Crystal  Space group  Method  Bulk elastic modulus [GPa]
Ca2Ni16Ga  R3m  DFT (r2SCAN)  150